Mn2Al3 (No. 213), dilute limit of Au doping
functional: r2SCAN
remark: it replaces Al; with a chemical potential of -0.16 eV for the replaced atom
solution enthalpy referenced to the pure solute element: -0.51 eV

Nb6Zn7 (R-3m), dilute P solute
functional: r2SCAN
remark: it replaces Zn; with a chemical potential of -0.38 eV for the replaced atom
solution enthalpy referenced to the pure solute element: -1.36 eV

Ni3B (Pnma), dilute Si solute
functional: r2SCAN
remark: it replaces B; with a chemical potential of -0.97 eV for the replaced atom
solution enthalpy referenced to the pure solute element: -0.78 eV

Ga2Ti7O6 (No. 12), dilute limit of Cu doping
functional: r2SCAN
remark: it replaces Ga; with a chemical potential of -0.45 eV for the replaced atom
solution enthalpy referenced to the pure solute element: 0.46 eV

CoRu7 (P-6m2), dilute Al solute
functional: r2SCAN
remark: it replaces Ru; with a chemical potential of 0.0 eV for the replaced atom
solution enthalpy referenced to the pure solute element: -1.03 eV

V3Te4 (No. 12), dilute limit of Sn doping
functional: r2SCAN
remark: it replaces V; with a chemical potential of -0.92 eV for the replaced atom
solution enthalpy referenced to the pure solute element: 0.55 eV

VCr2C (Cmcm), dilute Nb solute
functional: r2SCAN
remark: it replaces V; with a chemical potential of -1.2 eV for the replaced atom
solution enthalpy referenced to the pure solute element: -0.78 eV

ThCr2Si2-type SrCo2Si2, dilute limit of As doping
functional: r2SCAN
remark: it replaces Si; with a chemical potential of -1.01 eV for the replaced atom
solution enthalpy referenced to the pure solute element: -1.34 eV

Ta3Ni20B6 (No. 225), dilute limit of Sc doping
functional: r2SCAN
remark: it replaces Ta; with a chemical potential of -1.67 eV for the replaced atom
solution enthalpy referenced to the pure solute element: -2.23 eV

ZrCuGe2 (No. 129), dilute limit of Bi doping
functional: r2SCAN
remark: it replaces Ge; with a chemical potential of -0.12 eV for the replaced atom
solution enthalpy referenced to the pure solute element: 0.82 eV

TiW7 (No. 229), dilute limit of Ga doping
functional: r2SCAN
remark: it replaces W; with a chemical potential of -0.02 eV for the replaced atom
solution enthalpy referenced to the pure solute element: 0.70 eV

V5Ge3 (No. 140), dilute limit of P doping
functional: r2SCAN
remark: it replaces Ge; with a chemical potential of -0.61 eV for the replaced atom
solution enthalpy referenced to the pure solute element: -1.74 eV

CaBe2Ge2-type SrPd2Sb2, dilute limit of Al doping
functional: r2SCAN
remark: it replaces Sb; with a chemical potential of -0.63 eV for the replaced atom
solution enthalpy referenced to the pure solute element: -0.84 eV

Ti2AlO (No. 194), dilute limit of Si doping
functional: r2SCAN
remark: it replaces Al; with a chemical potential of -0.72 eV for the replaced atom
solution enthalpy referenced to the pure solute element: -1.05 eV

V2B3 (No. 63), dilute limit of Al doping
functional: r2SCAN
remark: it replaces V; with a chemical potential of -1.53 eV for the replaced atom
solution enthalpy referenced to the pure solute element: 0.52 eV

Y3Cu4Ge4 (No. 71), dilute limit of Ga doping
functional: r2SCAN
remark: it replaces Ge; with a chemical potential of -0.69 eV for the replaced atom
solution enthalpy referenced to the pure solute element: -0.35 eV

hP12-WB2, dilute limit of Si doping
functional: r2SCAN
remark: it replaces B; with a chemical potential of -0.25 eV for the replaced atom
solution enthalpy referenced to the pure solute element: 1.51 eV

WFe2P12 (No. 60), dilute limit of Al doping
functional: r2SCAN
remark: it replaces Fe; with a chemical potential of -1.81 eV for the replaced atom
solution enthalpy referenced to the pure solute element: -0.70 eV

β-V2N (No. 162), dilute limit of In doping
functional: r2SCAN
remark: it replaces V; with a chemical potential of -0.57 eV for the replaced atom
solution enthalpy referenced to the pure solute element: 3.58 eV

V2C (No. 164), dilute limit of Se doping
functional: r2SCAN
remark: it replaces C; with a chemical potential of -1.68 eV for the replaced atom
solution enthalpy referenced to the pure solute element: 2.11 eV

layered perovskite Sr2RuO4, dilute limit of Cu doping
functional: r2SCAN
remark: it replaces Ru; with a chemical potential of -0.86 eV for the replaced atom
solution enthalpy referenced to the pure solute element: -0.07 eV

C14 Laves phase TiFe2 (P63/mmc), dilute Pd solute
functional: r2SCAN
remark: it replaces Fe; with a chemical potential of -0.18 eV for the replaced atom
solution enthalpy referenced to the pure solute element: 0.02 eV

Sc3S4 (No. 12), dilute limit of Si doping
functional: r2SCAN
remark: it replaces S; with a chemical potential of -2.29 eV for the replaced atom
solution enthalpy referenced to the pure solute element: 1.32 eV

Ni3Sn4 (No. 12), dilute limit of Rh doping
functional: r2SCAN
remark: it replaces Ni; with a chemical potential of -0.42 eV for the replaced atom
solution enthalpy referenced to the pure solute element: -1.00 eV

LaRhSn2 (No. 63), dilute limit of Ru doping
functional: r2SCAN
remark: it replaces Rh; with a chemical potential of -1.02 eV for the replaced atom
solution enthalpy referenced to the pure solute element: 0.13 eV

L12-ordered Mn3Ir, dilute limit of Al doping
functional: r2SCAN
remark: it replaces Mn; with a chemical potential of -0.23 eV for the replaced atom
solution enthalpy referenced to the pure solute element: -0.95 eV

Mn2CoAl (No. 216), dilute limit of Ru doping
functional: r2SCAN
remark: it replaces Co; with a chemical potential of -0.51 eV for the replaced atom
solution enthalpy referenced to the pure solute element: -0.93 eV

TiAl3 (No. 139), dilute limit of Ru doping
functional: r2SCAN
remark: it replaces Ti; with a chemical potential of -1.75 eV for the replaced atom
solution enthalpy referenced to the pure solute element: -1.44 eV

D03 FeCo3, dilute limit of Al doping
functional: r2SCAN
remark: it replaces Co; with a chemical potential of 0.0 eV for the replaced atom
solution enthalpy referenced to the pure solute element: -1.16 eV

ScRh3Si7 (No. 167), dilute limit of Ga doping
functional: r2SCAN
remark: it replaces Si; with a chemical potential of 0.0 eV for the replaced atom
solution enthalpy referenced to the pure solute element: -0.29 eV

Cr2AlC MAX phase (P63/mmc), dilute Nb solute
functional: r2SCAN
remark: it replaces Cr; with a chemical potential of -0.06 eV for the replaced atom
solution enthalpy referenced to the pure solute element: -0.31 eV

ScAg2Al (No. 225), dilute limit of Cu doping
functional: r2SCAN
remark: it replaces Ag; with a chemical potential of -0.07 eV for the replaced atom
solution enthalpy referenced to the pure solute element: -0.12 eV